Crystal; Symmetry; System; Theory; Transition level ε(+/0) measured from the VBM [eV]; Transition level ε(+/0) measured down from the CBM [eV]; Transition level ε(0/-) measured from the VBM [eV]; Transition level ε(0/-) measured down from the CBM [eV]
rhombohedral scandium carbodiimide; R-3c, #167; Mn-on-Sc substitution; HSE06; 1.02; 3.65; 1.76; 2.91